{"formula": "bare Rh(111) surface", "case": "surface Rh atom (bonded to 9 Rh, and to C and Mo of the adsorbate; 0.2 Å above the adsorbate-free surface's top heavy atom; one of 4 alike) beside reacted Mo(CO)6 (split into C4MoO4 (on Rh) and 2 × CO (on Rh)), coverage 1.01 × 10¹⁴ cm⁻²", "xc": "PBEsol ΔSCF on r2SCAN+rVV10 geometries", "remark": "its lab check passed, but had no case like this; other products may be lower", "binding energy Eb of the rhodium 3d5/2 level with respect to the Fermi energy after calibration to one experimental line [eV]": 306.90, "EB(Rh 3d5/2) − EB(substrate Rh 3d5/2) [eV]": -0.32}